Computed values

harmonic transition-state theory on optB88-vdW//rev-vdW-DF2 predicts that the reaction Rh(hfac)(CO)2* + H* → Rh(CO)2* + Hhfac* on Rh(111) (Hhfac: hexafluoroacetylacetone (enol), hfac: hexafluoroacetylacetonate) (remark: the same calculation in rev-vdW-DF2 missed its lab check on barriers; a ligand is bound by another atom than usual; the saddle is only one stage's, and another may be higher; DFT didn't follow the whole path) has a log10 of the backward rate constant in s⁻¹ (300 °C, per site at unit coverages) of 6.1. r²SCAN-D4/SMD//B3LYP-D4 predicts that peracetic acid (PAA) oxidation of the Si–Si bond of the Si model cluster SiF<sub>3</sub>–SiH<sub>2</sub>SiH<sub>3</sub> in aqueous solution (1 M etchant, +3 explicit H2O, multi-step oxidation) (remark: this method missed its lab check; the change with temperature is unreliable) has a log10 of the Eyring rate per bond in s⁻¹ (80 °C, 1 mol/L of etchant) of 7.8.